{"compound": "Fe₄CoNi", "space_group": "#12", "method": "r2SCAN", "single-crystal elastic constant C44 [GPa]": 104, "single-crystal elastic constant C55 [GPa]": 94.7, "single-crystal elastic constant C66 [GPa]": 119, "single-crystal elastic constant C15 [GPa]": -31.9, "single-crystal elastic constant C25 [GPa]": -5.7, "single-crystal elastic constant C35 [GPa]": 30.9}
{"compound": "Rb₂CdSnTe₄", "space_group": "#121", "method": "r²SCAN+rVV10 shifted to the HSE06 gap", "long-wavelength refractive index": 2.60, "electronic part of the relative permittivity (εel)": 6.75, "RI at 589 nm": 3.04, "long-wavelength birefringence": 0.294, "birefringence at a wavelength of 589 nm": 0.401, "absorption threshold for vertical transitions at α = 1 μm⁻¹ [eV]": 2.23}
{"compound": "CrGeRuO6", "space_group": "P42nm", "method": "r²SCAN+U", "m* of holes parallel to the (001) plane [m₀]": 1.6, "c-axis hole effective mass [m₀]": 11}
{"compound": "CsHg₂AlS₄", "space_group": "#23", "method": "r²SCAN+rVV10", "calculated band gap [eV]": 2.05}